Compound & Symmetry & System & Theory & Remark & Result \\
\hline
Y2H6P3F3 & P321 & neutral F vacancy, 42-atom cell & DFT (PBEsol) & - & net spin moment of the cell 1 μB; largest spin moment on one atom 0.305 μB \\
β-sodium disulfide & - & point defect S$_{Na}^{×}$ (site 2 of 2), simulation box of 32 atoms & DFT (PBEsol) & - & net spin moment of the cell 0.991 μB; largest spin moment on one atom 0.172 μB \\
trigonal Cd8 S1 Se4 Te3 & P3m1, no. 156 & point defect Au$_{Cd}$ (site 7 of 8), 12.5% Au-doped & PBE+D3(BJ) & doubtful & net spin moment of the cell 0.138 μB; largest spin moment on one atom 0.036 μB \\
hexagonal Al7 Co1 & P-6m2, no. 187 & point defect Co$_{Al}^{×}$ (site 4 of 4), simulation box of 32 atoms & DFT (PBEsol) & doubtful & net spin moment of the cell 1.143 μB \\
antimony selenide & - & point defect Se$_{Sb}^{×}$ in a sheet, simulation box of 35 atoms & DFT (PBEsol) & doubtful & net spin moment of the cell 0.500 μB; largest spin moment on one atom 0.093 μB \\
tetragonal As1 Bi1 Ca4 & I4mm, no. 107 & point defect Si$_{As}$, 1 out of 5 & DFT-LDA & doubtful: the moment doesn't fit the electron count, so bands are partly filled on this k-mesh & net spin moment of the cell 0.883 μB; largest spin moment on one atom 0.064 μB \\
orthorhombic chromium vanadate & - & point defect Mo$_{V}$, 25% Mo-doped & PBE+U & - & net spin moment of the cell 13 μB; largest spin moment on one atom 3.070 μB \\
beta-lithium phosphate & - & point defect F$_{O}$ (site 2 of 3), 1 out of 16 & DFT (PBEsol) & - & net spin moment of the cell 0.999 μB; largest spin moment on one atom 0.281 μB \\
α-Ga4GeO8 & C2/m & neutral Ga vacancy (6-fold site), 26-atom cell & DFT (PBE) & - & net spin moment of the cell 3 μB; largest spin moment on one atom 0.564 μB \\
sodium sulfate-V & - & point defect Cl$_{O}$, 1 out of 16 & DFT (PBEsol) & - & net spin moment of the cell 1 μB; largest spin moment on one atom 0.147 μB \\
monoclinic Al2 Ga1 N3 & Cm, no. 8 & point defect V$_{Ga}^{×}$ (site 2 of 2), simulation box of 36 atoms & DFT (PBEsol) & - & net spin moment of the cell 3 μB; largest spin moment on one atom 0.226 μB \\
trigonal C2 Si1 Ti1 & P3m1, no. 156 & point defect N$_{C}$ (site 2 of 6), 1 out of 18 & DFT (PBEsol) & - & net spin moment of the cell 0.993 μB; largest spin moment on one atom 0.092 μB \\
orthorhombic PZT 50/50 & Pmm2, no. 25 & point defect N$_{O}$ (next to 2 Zr), 16.7% N-doped & PBEsol+U & - & net spin moment of the cell 0.978 μB; largest spin moment on one atom 0.553 μB \\
B20 cobalt monosilicide & - & point defect Zn$_{Si}$, 1 out of 16 & DFT (PBEsol) & doubtful: the moment doesn't fit the electron count, so bands are partly filled on this k-mesh & net spin moment of the cell 1.378 μB; largest spin moment on one atom 0.134 μB \\
trigonal Al1 Ga2 P3 & P3m1, no. 156 & point defect V$_{Ga}^{×}$ (site 1 of 2), simulation box of 24 atoms & DFT-LDA & doubtful & net spin moment of the cell 0.000 μB; largest spin moment on one atom 0.000 μB \\
Sr2ZnN2 & I4/mmm & Y substituting for Sr, 1 in 10 & DFT (PBEsol) & doubtful & net spin moment of the cell 0.333 μB; largest spin moment on one atom 0.027 μB \\
orthorhombic strontium disilicide & Pnma, no. 62 & point defect V$_{Sr}^{×}$ (9-fold site), simulation box of 24 atoms & r2SCAN meta-GGA & doubtful: the moment doesn't fit the electron count, so bands are partly filled on this k-mesh & net spin moment of the cell 1.104 μB; largest spin moment on one atom 0.070 μB \\
nickel aluminate spinel & - & point defect Fe$_{Ni}$, 1 out of 4 & HSE06 hybrid DFT & - & net spin moment of the cell 10 μB; largest spin moment on one atom 3.251 μB \\
tetragonal Cu2 Hf1 S4 Zn1 & I-4, no. 82 & point defect Co$_{Cu}$ (site 1 of 2), 1 out of 8 & DFT (PBE) & - & net spin moment of the cell 2 μB; largest spin moment on one atom 1.765 μB \\
cubic Laves phase TaCo$_2$ & - & point defect Zn$_{Co}$, 1 out of 16 & DFT (PBE) & doubtful & net spin moment of the cell 1.714 μB \\
tetragonal BST50 & P4mm, no. 99 & point defect P$_{O}$ (site 2 of 4), 1 out of 24 & DFT (PBEsol) & - & net spin moment of the cell 1 μB; largest spin moment on one atom 0.300 μB \\
hexagonal La4 Mg1 O1 S6 & P6$_3$mc, no. 186 & point defect Mg$_{La}^{×}$ (10-fold site), simulation box of 24 atoms & PBE+D3 & doubtful & net spin moment of the cell 0.000 μB; largest spin moment on one atom 0.000 μB \\
rhombohedral In1 O4 Sc1 Zn1 & R3m, no. 160 & point defect Zn$_{Sc}^{×}$, simulation box of 28 atoms & DFT-LDA & - & net spin moment of the cell 0.916 μB; largest spin moment on one atom 0.240 μB \\
YNbO4 & P21 & Hf substituting for Y, 1 in 4 & DFT (PBE) & doubtful: the moment doesn't fit the electron count, so bands are partly filled on this k-mesh & net spin moment of the cell 0.778 μB; largest spin moment on one atom 0.262 μB \\